formula	case	theory	remark	additional specific resistance due to the solute [fΩ m²]	specific resistance [fΩ m²]	⟨R⟩, average electron reflection probability [%]	specific Landauer conductance (per unit area) [×10¹⁵ S/m²]
F at the Σ9 (114)[1-10] symmetric tilt grain boundary in bcc Mo	interstitial, 4.75 solute atoms per nm²	r²SCAN + Landauer transport	this method missed its lab check on pure metals' clean boundaries	0.356	1.25	60.5	0.4854
substitutional Ru on the Ni site at the Σ5(310)[001] symmetric tilt grain boundary of CsCl-type NiAl	solute concentration per unit boundary area: 3.86 nm⁻²	r²SCAN + Landauer transport	this method missed its lab check on pure metals' clean boundaries; may not be converged	0.067	0.641	39.1	0.6095